formula	case	functional	remark	infrared intensity I_⊥ (per cell, field perpendicular to the surface plane) [km/mol]
α-cristobalite SiO2(101) with a single-silanol density of 4.9 nm⁻²	band of the bend of OH bonded to Si (mixed with the Si-O stretch of OH bonded to Si; motion of the slab's own bonds; the 3rd highest in wavenumber of 4 such; one mode per cell) at the reacting site after the step O-Ru(C5H5)* + HCOOH → O-Ru(O2CH)* + CpH (earlier: RuCp2 binds at O-H and loses Cp as CpH), in-plane cell area of 1.6 nm²	r2SCAN+rVV10	not checked against measurements; the product may have lower forms	63